When Au on Si's site next to interstitial vanadium (V, which isn't a vacancy) in diamond cubic Si in Fd-3m (charge -1, spin 3/2, about C3v symmetry, nucleus: Si with 4 Si at 2.32 to 2.36 Å, 4.81 Å from the atom with the most spin, mean of 3 alike) is calculated with PBEsol on HSE06 geometries (remark: sensitive to the k-mesh; the isotropic part lacks core polarization), the A_iso(²⁹Si) is -17.0 MHz and the ²⁹Si dipolar hyperfine coupling T (A∥ = a_iso + 2T) is -0.64 MHz.